First-principles data

optB88-vdW//rev-vdW-DF2 predicts that solid ruthenium formation via RuF5(g) + 5/3 NH3(g) → Ru(s) + 5/6 N2(g) + 5 HF(g) (remark: this method missed its lab check, putting depositions too far uphill) has a ΔE_rxn (electronic) of -2.72 eV, a free energy change of the reaction at 200 °C, 1 bar of each gas of -4.81 eV, a free energy change of the reaction at 300 °C, 1 bar of each gas of -5.21 eV and a free energy change of the reaction at 400 °C, 1 bar of each gas of -5.61 eV.
r2SCAN+rVV10//rev-vdW-DF2 predicts that deposition of solid Mo from gaseous MoCl4 and BH3 by MoCl4 + 4 BH3 → Mo + 4 BH2Cl + 2 H2, with all other species gaseous (remark: this method missed its lab check, putting depositions too far uphill) has a ΔE_rxn (electronic) of -2.94 eV, a free energy change of the reaction at 200 °C, 1 bar of each gas of -3.49 eV, a free energy change of the reaction at 300 °C, 1 bar of each gas of -3.59 eV and a free energy change of the reaction at 400 °C, 1 bar of each gas of -3.69 eV.